DFT results

At the GGA-PBEsol level, InGa2N2Sb (I-4m2) shows a formation energy of 0.1 eV/atom.

At the LAK level, WMoO5 (I4mm) (remark: doubtful: it includes the strain energy of another functional's geometry) shows a formation energy of -2.1 eV/atom.